Computed values

We ran DFT (PBE) on rhombohedral ordered Sn0.2Ge0.4Si0.4 (#160) and found that its D(E) averaged from about 0.2 eV below to about 0.2 eV above EF is 0.161 states/eV per atom. We ran DFT (PBE) on orthorhombic IrPdGe2 (#26) and found that its D(E) averaged from about 0.2 eV below to about 0.2 eV above EF is 0.192 states/eV per atom. When trigonal TaPtS2Se2 (#164) (+1% biaxial strain in the (0001) plane, other dimensions held) is calculated with MS2, the D(E) averaged from about 0.2 eV below to about 0.2 eV above EF is 0.326 states/eV per atom. When cubic HgSb3 (#221) is calculated with DFT (r2SCAN), the D(E) averaged from about 0.2 eV below to about 0.2 eV above EF is 0.642 states/eV per atom. When cubic Rb3Bi (#225) (+1.6% uniaxial strain along [110]) is calculated with DFT-LDA, the D(E) averaged from about 0.2 eV below to about 0.2 eV above EF is 0.040 states/eV per atom. We ran optB88-vdW on trigonal HfTi2N3 (#164) (+1.6% biaxial strain in the (11-20) plane, other dimensions held) and found that its D(E) averaged from about 0.2 eV below to about 0.2 eV above EF is 0.372 states/eV per atom. When cubic SrMg (#221) is calculated with DFT (PBEsol), the D(E) averaged from about 0.2 eV below to about 0.2 eV above EF is 0.877 states/eV per atom and the average Fermi velocity is 4.674 10⁵ m/s. We ran DFT (PBE) on orthorhombic ordered Ta0.5Nb0.5O2 (#65) (at 5 GPa) and found that its D(E) averaged from about 0.2 eV below to about 0.2 eV above EF is 0.493 states/eV per atom. We ran DFT (PBE) on trigonal Ge3C (#156) (-0.8% biaxial strain in the (0001) plane) and found that its D(E) averaged from about 0.2 eV below to about 0.2 eV above EF is 0.203 states/eV per atom, its E_strain is 1.400 meV/atom and its mean biaxial stress (tension positive) is -1.408 GPa. We ran optB88-vdW on rhombohedral Ti4AlN5 (#166) and found that its D(E) averaged from about 0.2 eV below to about 0.2 eV above EF is 0.303 states/eV per atom. When cubic ordered Hf0.5Ti0.5W2 (#216) (+1.5% shear strain between [001] and [110]) is calculated with DFT (PBE), the D(E) averaged from about 0.2 eV below to about 0.2 eV above EF is 0.428 states/eV per atom, the E_strain is 1.297 meV/atom and the shear stress τ is 1.556 GPa. We ran DFT (r2SCAN) on cubic FePtNiGa (#216) and found that its D(E) averaged from about 0.2 eV below to about 0.2 eV above EF is 0.803 states/eV per atom, its average Fermi velocity is 3.533 10⁵ m/s, its spin polarization P close to the Fermi level is -48.77 % and its maximum local spin moment is 3.228 μ_B. When tetragonal TaNb2P3 (#139) (at 12 GPa) is calculated with DFT (PBEsol), the D(E) averaged from about 0.2 eV below to about 0.2 eV above EF is 0.684 states/eV per atom. We ran SCAN on RuNiCu (I4mm) (on the lattice of CoNiCu) and found that its D(E) averaged from about 0.2 eV below to about 0.2 eV above EF is 1.022 states/eV per atom and its average Fermi velocity is 3.343 10⁵ m/s. We ran DFT (PBEsol) on orthorhombic Ru3Mo2NiCu2 (#21) and found that its D(E) averaged from about 0.2 eV below to about 0.2 eV above EF is 0.981 states/eV per atom. When NiAs-type NiTe (P63/mmc) (-3% uniaxial strain along [0001], other dimensions held) is calculated with DFT (PBEsol), the D(E) averaged from about 0.2 eV below to about 0.2 eV above EF is 0.587 states/eV per atom, the E_strain is 9.571 meV/atom and the applied uniaxial stress (σ > 0 for tension) is -5.892 GPa. We ran DFT (PBEsol) on TaSiCSn (Pmm2) and found that its D(E) averaged from about 0.2 eV below to about 0.2 eV above EF is 0.545 states/eV per atom and its average Fermi velocity is 3.695 10⁵ m/s. We ran DFT (PBEsol) on CrMoN2 (P-3m1) (-1% biaxial strain in the (10-10) plane) (remark: doubtful) and found that its D(E) averaged from about 0.2 eV below to about 0.2 eV above EF is 0.658 states/eV per atom and its average Fermi velocity is 4.427 10⁵ m/s. When RuNiAl2 (P21) is calculated with DFT (PBE), the D(E) averaged from about 0.2 eV below to about 0.2 eV above EF is 0.502 states/eV per atom. When orthorhombic MnFeCoPd (#38) (+1.5% biaxial strain in the (001) plane) is calculated with DFT (PBE), the D(E) averaged from about 0.2 eV below to about 0.2 eV above EF is 0.842 states/eV per atom, the spin polarization P close to the Fermi level is -60.77 %, the maximum local spin moment is 3.604 μ_B, the E_strain is 4.904 meV/atom and the mean biaxial stress (tension positive) is 3.934 GPa. When rhombohedral Si7C3 (#160) is calculated with DFT (PBE), the D(E) averaged from about 0.2 eV below to about 0.2 eV above EF is 0.208 states/eV per atom. When B1 zirconium(III) nitride is calculated with LDA (VWN), the D(E) averaged from about 0.2 eV below to about 0.2 eV above EF is 0.327 states/eV per atom and the average Fermi velocity is 10.35 10⁵ m/s. When CuBi2 (I4/mmm) (on the lattice of CuIn2) is calculated with DFT-LDA, the D(E) averaged from about 0.2 eV below to about 0.2 eV above EF is 0.510 states/eV per atom and the average Fermi velocity is 9.928 10⁵ m/s. When TaIrSi2 (Pmc21) is calculated with DFT-LDA, the D(E) averaged from about 0.2 eV below to about 0.2 eV above EF is 0.319 states/eV per atom. When CoPd (P-6m2) is calculated with optB88-vdW, the D(E) averaged from about 0.2 eV below to about 0.2 eV above EF is 1.037 states/eV per atom, the average Fermi velocity is 3.279 10⁵ m/s, the spin polarization P close to the Fermi level is -74.65 % and the maximum local spin moment is 1.850 μ_B. Measurements on CoPd (phase not stated) find an ordered moment of 2 μB (for Co, neutron diffraction). When Ti3Co3GeSi2 (P-6) (+2.4% uniaxial strain along [1-100], other dimensions held) is calculated with revTPSS, the D(E) averaged from about 0.2 eV below to about 0.2 eV above EF is 0.779 states/eV per atom. We ran WC on B2 PdCu (remark: doubtful) and found that its D(E) averaged from about 0.2 eV below to about 0.2 eV above EF is 0.707 states/eV per atom. We ran DFT (PBE) on cubic Mg4ReGa (#216) and found that its D(E) averaged from about 0.2 eV below to about 0.2 eV above EF is 1.001 states/eV per atom. We ran DFT (PBEsol) on hexagonal TiS (titanium monosulphide) (#186) (remark: doubtful) and found that its D(E) averaged from about 0.2 eV below to about 0.2 eV above EF is 0.571 states/eV per atom. When CsCl-type ScAl (+3% biaxial strain in the (111) plane) is calculated with DFT (PBE), the D(E) averaged from about 0.2 eV below to about 0.2 eV above EF is 0.480 states/eV per atom, the average Fermi velocity is 4.502 10⁵ m/s, the E_strain is 20.61 meV/atom and the mean biaxial stress (tension positive) is 5.437 GPa. We ran AM05 on InAlO3 (Pm-3m) and found that its D(E) averaged from about 0.2 eV below to about 0.2 eV above EF is 0.257 states/eV per atom. When orthorhombic BaCaNb2O6 (#47) (on the lattice of BaCaTi2O6) is calculated with DFT (PBEsol), the D(E) averaged from about 0.2 eV below to about 0.2 eV above EF is 0.223 states/eV per atom.